ScI2 on (010)-oriented ScSi with a mixed Sc/Si terminating layer (crystal axes chosen so that c < a < b)
functional: optB88-vdW//rev-vdW-DF2
remark: the same calculation in rev-vdW-DF2 missed its lab check
formation energy relative to Sc(s), HI(g) and H2(g): -5.29 eV

cyclo-CCCH2CH2CHCCH2CH adsorbed on Ir(211)
functional: r²SCAN+rVV10//rev-vdW-DF2
remark: the same calculation in rev-vdW-DF2 missed its lab check
formation energy ΔE_f with respect to gaseous CH4 and H2: 6.77 eV

nitrogen substituting for oxygen in amorphous indium gallium zinc oxide (In:Ga:Zn = 4:1:1), at an O site with original In–O bond lengths of 2.04, 2.09 and 2.12 Å, E_F at the CBM, referenced to ½N2 and ½O2
functional: HISS
remark: a learned potential made the glass; not checked against measurements, and a related check on crystals missed; one site in one model
formation energy of the defect in the +1 charge state: 5.97 eV
formation energy of the defect in the -1 charge state: 4.45 eV

CHCC(CH)CHC on the (10-15) surface of ruthenium
functional: rev-vdW-DF2
remark: this method missed its lab check
formation energy ΔE_f with respect to gaseous CH4 and H2: 5.77 eV

V_O defect in the interface region of a-Al2O3 on a-In3GaZn2O8, z = 5.4 Å into a-In3GaZn2O8 (z = 0 at interface 1), bonding neighbors: 3 In, 1 Zn, E_F = 0 at the a-In3GaZn2O8 VBM, O2 molecules as chemical potential reference
functional: HSE06
remark: one site in one model; a charge may be bound only by the small cell; not checked against measurements
formation energy, charge state +1: 1.14 eV

adsorbed AlHCl on Al-terminated Al3Ta(110)
functional: r²SCAN+rVV10//rev-vdW-DF2
remark: the same calculation in rev-vdW-DF2 missed its lab check
E_form (ref. Al(s), HCl(g)): -1.77 eV

SiC on the (321) surface of molybdenum
functional: optB88-vdW//rev-vdW-DF2
remark: the same calculation in rev-vdW-DF2 missed its lab check
formation energy (gas-phase references: CH4, SiH4, H2): -0.60 eV

Ti(HCl)(NH2)Cl/TiN(100) with mixed N/Ti termination
functional: rev-vdW-DF2
remark: this method missed its lab check
formation energy ΔE_f with respect to solid titanium and gaseous HCl, NH3 and H2: -3.15 eV

SiBrI on Si-terminated HfSi(210) (b < c < a setting)
functional: rev-vdW-DF2
remark: this method missed its lab check
ΔE_form (ref. HBr(g), SiH4(g), HI(g), H2(g)): -3.21 eV

an interstitial N2 molecule in amorphous Ga-Zn oxide (Ga:Zn = 2:1), at a site beside a void where it rests at charge 0 as an N2 molecule, with N bonded to no metal, and N bonded to no metal, Fermi level at the conduction band minimum, against N2 gas
functional: HISS
remark: a learned potential made the glass; not checked against measurements; without dispersion; one site in one model
formation energy of the defect in the 0 charge state: 0.46 eV

Al(CH3)2BrCl on Al-terminated γ-TiAl(110)
functional: r²SCAN+rVV10//rev-vdW-DF2
remark: the same calculation in rev-vdW-DF2 missed its lab check; the slab's lower magnetic state isn't used
formation energy referenced to solid Al and gas-phase HBr, CH4, HCl and H2: -2.53 eV

SiH3 adsorbed on Si-terminated tetragonal MoSi2(112) precovered with 12.1 O per nm², 1.24 nm² cell
functional: r²SCAN+rVV10//rev-vdW-DF2
remark: the same calculation in rev-vdW-DF2 missed its lab check on clean surfaces; the surface itself rearranges; the layer has a lower arrangement that the search missed; may include a further rebuilding of the surface
formation energy ΔE_f with respect to gaseous SiH4 and H2: -0.38 eV
change in adsorption energy relative to the clean surface (positive = weaker binding): 0.48 eV